DD-PBE0 on HSE06 geometries predicts that a Ga$_{As}$ center in zinc-blende AsGa (charge +1, spin 3/2, about Td symmetry, nucleus: As with 4 Ga at 2.44 to 2.47 Å, 4.03 Å from the atom with the most spin, mean of 12 alike) (remark: the ground state is unsure) has a quadrupole coupling constant e²qQ/h of ⁷⁵As of 17.2 MHz and a site spin magnetisation (Voronoi-cell integration) of 0.058 electrons.